Simulation summary

- a 6-layer stack of BN in Ab Bc Ca Ab Ca Ab stacking, sites lettered from the bottom, anions in capitals: LDA (remark: not checked against measurements; the LDA lacks long-range dispersion) binding energy per pair of adjacent layers 10.28 meV/Å^2
- MoC [P-6m2], dissolved Ca, rich limits set by the pure elements or spontaneous vacancies, ignoring other compounds: PBEsol on r2SCAN geometries (remark: the same calculation in r2SCAN missed its lab check; this route is in doubt) activation energy for Mo-vacancy-mediated diffusion at equilibrium under Mo-rich conditions, referenced to the most stable site 8.75 eV, equilibrium activation energy for diffusion by the Mo vacancy mechanism, relative to its most stable site (C-rich limit) 8.30 eV
- molybdenum mononitride [No. 62], vacancy-mediated Bi diffusion, substituting for Mo, with an Mo vacancy partner, cell setting b < c < a, rich conditions bounded by the elemental phases or by spontaneous vacancy formation, other compounds neglected: PBEsol on r2SCAN geometries (remark: the same calculation in r2SCAN missed its lab check; the perfect host can distort, which makes this less sure; a structure wasn't relaxed in its final electronic state; diffusion in real samples may be far faster) diffusion activation energy at the equilibrium vacancy concentration under Mo-rich conditions 3.26 eV, diffusion activation energy at the equilibrium vacancy concentration under N-rich conditions 2.19 eV
- third stable intermediate on the aqueous HF pathway for Zr-O bond breaking in Zr(OH)3-OZr(OH)3 as a cluster model of ZrO2, 6 further explicit waters, etchant at 1 mol/L, a path on which the metal first binds the new group; at this point: with the bond whole and a new group other than water on the metal: ωB97M-V/SMD//B3LYP-D4 Zr–O(leaving group) Wiberg bond index 0.22, IAO net charge q(Zr) of the central atom 1.77 e, q_IAO(leaving O) -0.69 e, Wiberg bond order of the new Zr–F bond 0.55
- baddeleyite (zirconium dioxide), Nb_Zr–Ge_Zr center, charge -1, atom: Nb with 7 O at 1.92 to 2.30 Å, part of the defect: r2SCAN ΔSCF (remark: such values missed their lab check, which had only other elements; less sure, as charge may have moved towards the hole) ΔEB(Nb 3d) relative to Nb_Zr (q = +1) -0.89 eV, Nb 3d XPS shift due to final-state effects (referenced to niobium substituting for zirconium in the +1 charge state) -0.35 eV
- ordered In0.25Al0.75P [No. 215], point defect K_In, chemically ordered alloy: r2SCAN with HSE06 band edges (remark: a charge may not be stable; a further charge may be stable) upper limit of the stable charge-state range 3 e
- bilayer of PtSSe (Se-Pt-S from the bottom) on PtSSe (S-Pt-Se from the bottom) in AbC CaB stacking, stacking written from the bottom layer up, anion sites capitalized: r2SCAN+rVV10 (remark: not checked against measurements) relative energy with respect to AbC AbC stacking 76.58 meV per unit cell, perpendicular distance between facing atomic planes of neighbouring layers 3.844 angstrom
- Ga-substituted Si3Ge (P-4m2, 0.521% of Si atoms replaced, dopant density 1.9×10²⁰ cm⁻³), ordered alloy, periodic neutral dopants, site beside 2 Si and 2 Ge, undoped r2SCAN lattice, site symmetry mm2, no SOC: TASK on r2SCAN geometries (remark: not checked against measurements; another form is close in energy, and other methods may prefer it) conduction valley energy at k = 0.33·Z (from Γ) relative to the CBM in the undoped host 0.254 eV, doping-induced change in the energy of the electron valley at 0.33 along the Γ→Z line above the conduction band edge 0.000 eV
- SrO-terminated tetragonal SrTiO3 (001), originally clean, after adsorbing 0.8 HCl per square nanometre, periodic surface cell, 1.21 nm² in area: HSE06//r2SCAN+rVV10 vacuum level shift relative to the unmodified surface, referenced to the electrostatic potential deep in the slab 1.14 eV
- MeOH adsorbed on GaAs(100)-(2×2), ending in As-S pairs, coverage 0.78 per nm², intact: HSE06-D3//r2SCAN+rVV10 (remark: not checked against measurements) adsorption energy, defined as E(adsorbate/surface) − E(surface) − E(free adsorbate) -0.55 eV
- c-C(CH2)CHCHCHCH/Rh(100): optB88-vdW//rev-vdW-DF2 (remark: the same calculation in rev-vdW-DF2 missed its lab check) energy of adsorption (negative = exothermic) -3.90 eV, formation energy (reference species: CH4(g), H2(g)) 3.87 eV
- amorphous InGaZnO4 (cooled at 270 K/ps), O atom (neighbours Zn at 1.97 Å (which has 4 O), In at 2.07 Å (5 O), Zn at 2.07 Å (4 O), In at 2.20 Å (5 O)), defect-free, quenched sample 5, 1 eV broadening, energy scale calibrated to ZnO's measured peak: r2SCAN with half a core hole (remark: such values missed their lab check; a learned potential made the glass) photon energy at which the O K-edge absorption cross section first reaches 0.25 Mb 531.89 eV, O K-edge XAS intensity-weighted average energy (IWAE, 528–548 eV) 538.61 eV, O K-edge XANES peak energy (peak 1 of 3) 533.8 eV, O K-edge NEXAFS peak energy (2nd peak out of 3) 536.9 eV, O K-edge XANES peak position (peak 3 of 3) 543.4 eV
- α-cristobalite SiO2 (101) with a trimethylsiloxy grafting density of 2.4 nm⁻² and a surface OH density of 2.4 nm⁻², C atom (in a molecule with no bond to the surface; bonded to 3 H and N; one of 2 alike) of intact adsorbed 1,3-dimethylimidazol-2-ylidene, 0.61 nm⁻² coverage: HSE06 ΔSCF on r2SCAN+rVV10 geometries (remark: its lab check passed, but had no case like this; one of several forms of this termination) EB(C 1s) (adsorbate-free surface E_vac = 0, calibrated to one experimental line) 291.21 eV
- β-Si3N4(10-10) with 4.5 NH2 and 4.5 NH per nm², in which Cl has replaced 4.5 NH2 per nm², periodic surface cell, 1.32 nm² in area: r2SCAN+rVV10 number of cleaved back bonds in the supercell 0
- formation of Si(OH)3(OP(O)(OH)2) and SiF(OH)3 from Si(OH)3(OSiF(OH)2) and H3PO4 in water, undissociated solutes at 1 mol L⁻¹ in pure water, no explicit solvent molecules: PBE0-D3(BJ)/SMD//B3LYP-D4 (remark: checked against only a few measurements) ΔrG(25 °C) 9.2 kJ mol⁻¹
- 4H-silicon carbide [No. 186], Sc_Si–Cl_C center, lowest formation energy configuration for each q: DD-r2SCAN (remark: not checked against measurements) relaxation volume ΔV_rel of the 0 charge state 21.0 Å^3, rate of change of formation energy with (001) in-plane biaxial tensile strain at charge 0 -726 meV/%, dE_f/dε for uniaxial stress ∥ [100] (ε > 0 in tension, q = 0, min. over orientations) -301 meV/%, strain sensitivity of the defect formation energy under [100] uniaxial tensile stress, signed maximum over orientations (q = 0) -267 meV/%
- baddeleyite-type hafnia, W_Hf–Ba_Hf center, charge -1, spin 1/2, about C1 symmetry, nucleus: O with 1 W at 2.11 Å and 3 Hf at 2.17 to 2.36 Å, 2.11 Å from the atom with the most spin: HSE06 ¹⁷O A_iso -0.70 MHz, electron–nuclear dipolar coupling constant T for ¹⁷O (A∥ = A_iso + 2T) -7.00 MHz, CQ(¹⁷O) -1.78 MHz, asymmetry parameter η 0.26, atomic spin population (Voronoi partitioning) 0.056 electrons, net p-electron spin within the atom's projector augmented-wave sphere 0.021 electrons
- amorphous In-Ga-O with In:Ga = 1:2, Ga atom (bonded to 4 O; 2.88 Å from the defect) at interstitial H (charge -1; as H on metal; nearest metals Ga at 1.6 Å, Ga at 1.8 Å, Ga at 2.9 Å, Ga at 3.1 Å and In at 3.2 Å): r²SCAN (remark: such values missed their lab check; a learned potential made the glass; usually not the lowest form at this charge; includes a lasting rearrangement of the glass; the sign means little, as η is near 1) gallium-71 quadrupolar coupling C_Q -7.9 MHz, electric field gradient asymmetry parameter 0.95
- reaction HI* → H* + I* on Mo(110) precovered with 1.1 PhMe per nm², slab area 1.75 × 10⁻¹⁴ cm² per cell: harmonic transition-state theory on rev-vdW-DF2 (remark: this method missed its lab check on clean surfaces' barriers; any barrier to entering the layer is left out) log10 of the unblocked reaction probability per gas-surface encounter at 300 °C (no blocking by the layer) 0.0
- 2H-WS2 [P63/mmc], N on S's site next to Nb on W's site, 2H polytype, at the measured lattice, charge 0, Cs symmetry, local vibrational mode: the highest of 5: PBEsol harmonic vibrational frequency 622 1/cm
- SiHCl3 adsorbed on Ni-terminated δ-Ni2Si(100) (axes b < a < c) precovered with 2.9 PF3 per nm², 1.05 nm² cell: rev-vdW-DF2 (remark: the layer rearranges into a higher form than its reference, and a lower one may exist; an adsorbed state may be short-lived; it may split as it lands) nearest surface Ni distance from adsorbate Si 2.20 angstrom, nearest surface Ni distance from adsorbate H 1.50 angstrom, nearest surface Ni distance from adsorbate Cl 2.29 angstrom, length of the longest Cl-Si bond within the adsorbed species 2.19 angstrom, d(Si–H) in the adsorbate 1.83 angstrom
- aqueous cleavage of the Si-O bond of Si(OH)3-OGe(OH)3 (a cluster model of SiGe's oxide) by HF with HCl, microsolvated by 3 additional H2O, c(preassociated etchant) = 1 mol/L, associative path: ωB97M-V/SMD//B3LYP-D4 (remark: this method missed its lab check) relative Gibbs energy of the pre-reactive complex (25 °C, separated reactants as zero) 7.9 kJ mol⁻¹, ΔG_TS1 relative to the sum of the isolated reactants (Si–F bond making, T = 25 °C) 52.2 kJ mol⁻¹, relative Gibbs energy of intermediate 1 (adduct, 25 °C, separated reactants = 0) 23.2 kJ mol⁻¹, G(TS2) − G(separated reactants) for H transfer at 25 °C 25.9 kJ mol⁻¹, Gibbs free energy of the second intermediate (adduct) relative to the separated reactants at 25 °C 9.7 kJ mol⁻¹, ΔG(separated reactants → Si-O cleavage TS3) at 25 °C 14.1 kJ mol⁻¹
- the reaction Ir(EtCp)(cod)* + O* → Ir(cyclo[C(CH2CH2)CHCHCHCH])(cod)* + OH* on Ir(100), cod: 1,5-cyclooctadiene: r2SCAN+rVV10//rev-vdW-DF2 (remark: this method puts whole depositions too far uphill; an adsorbate's ring lies on the surface, and has nearly left its metal) ΔE of reaction with adsorbates at infinite separation -3.83 eV
- cubic diamond (carbon), S_C–Mg_C center, q = +1, S = 1/2, approximately C_3v symmetry: HSE06 summed spin population Σρ(C) 0.84 electrons, summed spin population Σρ(Mg) 0.06 electrons, summed spin population Σρ(S) 0.10 electrons